Calculated properties

## wurtzite GaN (P63mc), pair made of a substitutional B impurity at the Ga site and a substitutional Li impurity at the Ga site (BGa–LiGa), N↑ − N↓ equivalent to 0 μB at q = 0 and 1 μB at q = -1
DFT-HSE06 results
remark: the same atoms are lower as another defect; a lower electronic state was found; the carrier changes its orbital on the way; one vibration describes it poorly; from an extrapolated curve; such barriers missed their lab check, and real ones can be far lower
classical thermal barrier for electron capture from the 1D configuration-coordinate model, starting charge state 0: 0.14 eV